[BEEF-vdW] Hf2V2C3N (#47): volume = 11 Å³ per atom
[DFT (r2SCAN)] NaLiBe2As2 (#164): volume = 17 Å³ per atom
[r2SCAN+D3(BJ)] Mg4Nb2O9 (#176): lowest optical phonon at the zone centre (negative if imaginary) = -145.7 cm⁻¹, mean electronic relative permittivity = 3.662, long-wavelength refractive index (mean over directions) = 1.914, birefringence (extraordinary less ordinary index) = -0.133
[DFT (r2SCAN)] CsRbZn2P2 (#164): mean electron effective mass = 0.40 electron masses
[TM] Au2PdSn (R3m): density of states within about 0.2 eV of the Fermi level = 0.408 states/eV per atom, mean Fermi velocity = 8.215 10⁵ m/s
[DFT (r2SCAN)] MgZn5TeSSe4 (#8): mean electron effective mass = 0.15 electron masses
[hybrid DFT (HSE06)] Ga2AlP3 (#119), (001) in-plane biaxial strain of +3%: calculated band gap = 1.9 eV
[r2SCAN+rVV10+SOC] CdPb3S3Se (#160): mean electron effective mass = 0.28 electron masses